Calculated properties

Y3Ga2Al7 (space group Cmmm) by r2SCAN meta-GGA => elastic stiffness constant C44 64.3 GPa, elastic stiffness constant C55 68.0 GPa, elastic stiffness constant C66 61.1 GPa
Yb2CuGe6 (space group Amm2) by r2SCAN meta-GGA => g(EF) 0.58 per eV per atom
Cs2AcScTe4 (space group P2/m) by r2SCAN+rVV10 shifted to the HSE06 gap => RI (λ = 589 nm, ⊥ ab plane) 2.65, n (E ∥ b, λ = 589 nm) 2.94, refractive index at 589 nm for light polarized along a 2.97
silicon tetrafluoride (SiF4) (space group I-43m) by r2SCAN+rVV10 => EFG tensor eigenvalue Vzz for Si 0.00 ×10²¹ V/m², EFG tensor eigenvalue Vzz for F 11.7 ×10²¹ V/m², quadrupole asymmetry parameter for fluorine 0.00